First-principles data

Task: estimate the DFT-HSE06 result for a (100) film of Au2InSn (about 8 Å thick ({11-20} on the underlying hexagonal axes), with Ag for the outermost In).
Answer: WF 4.46 eV

Q: What does rMS-RPBEl give for Ge2C (110) in I4_1/amd (t_film = 14.7 Å)?
A: The WF is 4.90 eV.

Q: What does WC give for the (110) surface plane of Ca-La compound CaLa in P4/nmm (t_film = 10.5 Å)?
A: The WF is 1.73 eV.

Q: What does DFT-PBEsol give for the (001) surface plane of Fe-Pd-Ag compound Fe2Pd6Ag in C2/m (t_film = 7.6 Å)?
A: The WF is 4.41 eV.